1. tetragonal SrMg9Al2 intermetallic [I4_1/amd, No. 141]: r²SCAN E_form -0.06 eV atom⁻¹
2. hexagonal samarium rhodium germanide (SmRh6Ge4) [P-6m2, No. 187]: r²SCAN avg. Im ε_inter for λ from 800 to 2500 nm 35
3. rhombohedral CoGeF6 [R-3, No. 148]: r2SCAN+U shifted to the HSE06 gap refractive index n (λ → ∞) 1.48, clamped-ion dielectric permittivity ε(∞) 2.19, refractive index at a wavelength of 589 nm 1.49, long-wavelength birefringence 0.002, 589 nm birefringence 0.001, Abbe number V_d 80
4. monoclinic rubidium potassium holmium fluoride (Rb2KHoF6) [P2_1/c, No. 14]: r²SCAN n-type DOS effective mass 0.53 m0, effective conduction band density of states (300 K) 9.8e+18 cm^-3, E_CB2 − E_CB1 1.78 eV, hole eff. mass 47 m0, density-of-states mass m_d* for holes 32 m0, N_V (300 K) 4.6e+21 cm^-3
5. Pd14CuBi [Amm2]: r²SCAN number of 4d electrons per palladium atom in filled states 9.3, centroid of the occupied Pd 4d PDOS (E_F = 0) -2.47 eV, number of 3d electrons per copper atom in filled states 9.8, centroid of the occupied Cu 3d PDOS (E_F = 0) -2.23 eV, number of 6s electrons per bismuth atom in filled states 1.7, centroid of the occupied Bi 6s PDOS (E_F = 0) -11.65 eV
6. monoclinic silver iron fluoride (Ag4FeF8) [C2/m, No. 12]: HSE06 largest sphere-integrated Fe moment magnitude 4.10 μ_B, largest sphere-integrated Ag moment magnitude 0.28 μ_B, largest sphere-integrated F moment magnitude 0.13 μ_B
7. CsLaTe2 [R-3m]: r2SCAN+rVV10 La quadrupolar coupling magnitude 10.6 MHz, frequency of the uppermost La NQR line 2.28 MHz, principal component of the electric field gradient at the tellurium site 0.27 ×10²¹ V/m², η_Q(Te) 0.00
8. orthorhombic ScHfNi2 intermetallic [Amm2, No. 38]: r²SCAN mean Bader effective charge Q_B of Sc 1.51 e, mean Bader effective charge Q_B of Hf 1.36 e, mean Bader effective charge Q_B of Ni -1.43 e